DFT results

| compound | symmetry | system | theory | V/N [Å^3/atom] |
|---|---|---|---|---|
| Ba2Cr4As4N | Pmmm | spins ferromagnetic | r2SCAN | 20.8 |